* BaZnTiF₇ (space group P2₁/c): r2SCAN+U distance to the next valence band of its spin 0.00 eV
* NpBr₂Cl₃ (space group Imm2): r2SCAN+rVV10 distance to the next valence band of its spin 0.00 eV
* MnHfO₃ (space group R3̄): r2SCAN+U distance to the next valence band of its spin 0.08 eV
* GdTbO2S (space group P3m1): r2SCAN distance to the next valence band of its spin 0.00 eV